amorphous Ga-Zn oxide (Ga:Zn = 1:1), Zn atom (bonded to 4 O; 2.64 Å from the defect) at interstitial H (charge -1; as a hydroxyl; nearest metals Zn at 2.3 Å, Zn at 2.5 Å, Zn at 2.6 Å, Zn at 2.6 Å and Ga at 2.8 Å) by r²SCAN (remark: not checked against measurements; a learned potential made the glass; metals trap two of the electrons; without the cell's charged background, about 0.2 eV higher per unit of positive charge; with the core hole its sign may differ) => Zn 1s binding energy shift without final-state effects, relative to the Zn average in the defect-free film 0.30 eV, ΔEB(Zn 1s, initial state) with respect to the same site in the defect-free cell 0.11 eV
low-density non-crystalline InGaZnO4 (mass density 5.24 g/cm³), Zn atom (neighbours O at 1.99, 2.00 and 2.03 Å; H at 1.73 Å; nearest metal Zn at 2.73 Å; 1.73 Å from the defect) at an O vacancy with one H 2.3 Å away (charge +1; as H on metal; the missing O was bonded to 1 In, 1 Ga and 1 Zn; the metals nearest to the vacant site are In at 2.1 Å, Zn at 2.4 Å, Ga at 3.3 Å, In at 3.5 Å and Zn at 3.7 Å) by r²SCAN (remark: not checked against measurements; a learned potential made the glass; includes a lasting rearrangement of the glass; without the cell's charged background, about 0.2 eV higher per unit of positive charge; with the core hole its sign may differ) => Zn 1s binding energy shift without final-state effects, relative to the Zn average in the defect-free film 0.56 eV, ΔEB(Zn 1s, initial state) with respect to the same site in the defect-free cell 0.30 eV
amorphous Ga-Zn oxide (Ga:Zn = 1:5), Zn atom (bonded to 4 O; 3.70 Å from the defect) at an O vacancy (charge +2; the missing O was bonded to 4 Zn; nearest metals Zn at 2.0 Å, Zn at 2.2 Å, Zn at 2.6 Å, Zn at 2.9 Å and Zn at 3.3 Å) by r²SCAN (remark: not checked against measurements; a learned potential made the glass; without the cell's charged background, about 0.2 eV higher per unit of positive charge; with the core hole its sign may differ) => Zn 1s binding energy shift without final-state effects, relative to the Zn average in the defect-free film 0.93 eV, ΔEB(Zn 1s, initial state) with respect to the same site in the defect-free cell 0.63 eV
a-Ga-Zn-O (cation ratio Ga:Zn = 1:2), Zn atom (bonded to 4 O; to 3 O without the defect; 3.29 Å from the defect) at an O vacancy (charge +2; the missing O was bonded to 3 Zn; nearest metals Zn at 2.1 Å, Zn at 2.7 Å, Zn at 2.7 Å, Ga at 3.2 Å and Zn at 3.3 Å) by r²SCAN (remark: not checked against measurements; a learned potential made the glass; includes a lasting rearrangement of the glass; without the cell's charged background, about 0.2 eV higher per unit of positive charge; with the core hole its sign may differ) => Zn 1s binding energy shift without final-state effects, relative to the Zn average in the defect-free film 0.23 eV, ΔEB(Zn 1s, initial state) with respect to the same site in the defect-free cell -0.20 eV
a-In-Zn-O (cation ratio In:Zn = 1:2), Zn atom (bonded to 5 O; to 4 O without the defect; 3.92 Å from the defect) at an O vacancy (charge 0; the missing O was bonded to 1 In and 3 Zn; nearest metals Zn at 1.7 Å, Zn at 1.8 Å, In at 2.2 Å, Zn at 2.7 Å and In at 3.0 Å) by r²SCAN (remark: not checked against measurements; a learned potential made the glass; it may ionize in a larger cell; includes a lasting rearrangement of the glass; with the core hole its sign may differ) => Zn 1s binding energy shift without final-state effects, relative to the Zn average in the defect-free film -0.46 eV, ΔEB(Zn 1s, initial state) with respect to the same site in the defect-free cell -0.22 eV
amorphous indium gallium zinc oxide with an atomic ratio of In:Ga:Zn = 2:1:3, Zn atom (neighbours O at 1.91, 1.95, 2.12, 2.24 and 2.31 Å; nearest metal Zn at 2.67 Å; 3.49 Å from the defect) at an O vacancy (charge +2; the missing O was bonded to 3 In and 1 Zn; nearest metals In at 2.3 Å, In at 2.3 Å, In at 2.4 Å, Zn at 2.8 Å and Zn at 3.3 Å) by r²SCAN (remark: not checked against measurements; a learned potential made the glass; without the cell's charged background, about 0.2 eV higher per unit of positive charge; with the core hole its sign may differ) => Zn 1s binding energy shift without final-state effects, relative to the Zn average in the defect-free film 0.24 eV, ΔEB(Zn 1s, initial state) with respect to the same site in the defect-free cell 0.48 eV
amorphous indium gallium zinc oxide with an atomic ratio of In:Ga:Zn = 1:4:1, Zn atom (bonded to 4 O; 3.38 Å from the defect) at an O vacancy holding two H (charge 0; as two H on metals; the missing O was bonded to 3 Ga and 1 Zn; nearest metals Ga at 1.7 Å, Ga at 2.0 Å, Ga at 2.4 Å, Zn at 2.7 Å and Ga at 3.5 Å) by r²SCAN (remark: not checked against measurements; a learned potential made the glass; with the core hole its sign may differ) => Zn 1s binding energy shift without final-state effects, relative to the Zn average in the defect-free film -0.01 eV, ΔEB(Zn 1s, initial state) with respect to the same site in the defect-free cell -0.26 eV
amorphous indium gallium zinc oxide with an atomic ratio of In:Ga:Zn = 2:1:2, Zn atom (bonded to 5 O; 3.84 Å from the defect) at an O vacancy holding one H (charge +1; as H on metal; the missing O was bonded to 1 In, 1 Ga and 1 Zn; nearest metals Ga at 1.9 Å, Zn at 2.2 Å, Zn at 2.7 Å, In at 3.0 Å and Ga at 3.7 Å) by r²SCAN (remark: not checked against measurements; a learned potential made the glass; without the cell's charged background, about 0.2 eV higher per unit of positive charge; with the core hole its sign may differ) => Zn 1s binding energy shift without final-state effects, relative to the Zn average in the defect-free film -0.09 eV, ΔEB(Zn 1s, initial state) with respect to the same site in the defect-free cell 0.04 eV
a-Ga-Zn-O (cation ratio Ga:Zn = 2:1), Zn atom (bonded to 4 O; 3.27 Å from the defect) at an O vacancy (charge 0; the missing O was bonded to 2 Ga and 1 Zn; nearest metals Ga at 1.5 Å, Ga at 1.6 Å, Zn at 3.3 Å, Ga at 3.3 Å and Ga at 3.5 Å) by r²SCAN (remark: not checked against measurements; a learned potential made the glass; with the core hole its sign may differ) => Zn 1s binding energy shift without final-state effects, relative to the Zn average in the defect-free film -0.46 eV, ΔEB(Zn 1s, initial state) with respect to the same site in the defect-free cell 0.41 eV
amorphous In-Zn oxide (In:Zn = 1:5), Zn atom (bonded to 4 O; 3.57 Å from the defect) (the higher in shift of 2 such) at an O vacancy (charge 0; the missing O was bonded to 1 In and 3 Zn; nearest metals Zn at 1.7 Å, Zn at 1.7 Å, Zn at 1.7 Å, In at 2.5 Å and In at 3.4 Å) by r²SCAN (remark: not checked against measurements; a learned potential made the glass; with the core hole its sign may differ) => Zn 1s binding energy shift without final-state effects, relative to the Zn average in the defect-free film 0.01 eV, ΔEB(Zn 1s, initial state) with respect to the same site in the defect-free cell 0.04 eV
amorphous indium gallium zinc oxide with an atomic ratio of In:Ga:Zn = 1:3:6, Zn atom (bonded to 4 O; 3.84 Å from the defect) at interstitial H (charge -1; as H on metal; nearest metals Zn at 1.7 Å, Ga at 1.7 Å, Zn at 2.5 Å, Zn at 2.9 Å and Zn at 3.1 Å) by r²SCAN (remark: not checked against measurements; a learned potential made the glass; usually not the lowest form at this charge; without the cell's charged background, about 0.2 eV higher per unit of positive charge; with the core hole its sign may differ) => Zn 1s binding energy shift without final-state effects, relative to the Zn average in the defect-free film -0.70 eV, ΔEB(Zn 1s, initial state) with respect to the same site in the defect-free cell -0.02 eV
a-In-Zn-O (cation ratio In:Zn = 1:1), Zn atom (neighbours O at 1.93, 1.97 and 2.06 Å; H at 1.70 Å; nearest metal Zn at 2.79 Å; 1.7 Å from the defect) at an O vacancy holding two H (charge +2; as one H on metal and a hydroxyl; the missing O was bonded to 2 In and 2 Zn; nearest metals Zn at 1.9 Å, In at 2.1 Å, Zn at 2.6 Å, In at 3.0 Å and In at 3.6 Å) by r²SCAN (remark: not checked against measurements; a learned potential made the glass; without the cell's charged background, about 0.2 eV higher per unit of positive charge; with the core hole its sign may differ) => Zn 1s binding energy shift without final-state effects, relative to the Zn average in the defect-free film 0.56 eV, ΔEB(Zn 1s, initial state) with respect to the same site in the defect-free cell 0.54 eV